Computed values

Mo₂SrSi₂C in P4/mmm, neutral Si vacancy defect, supercell of 24 atoms; r²SCAN; electronic DOS in a window of about ±0.4 eV centered on the Fermi energy 0.448 states/eV per atom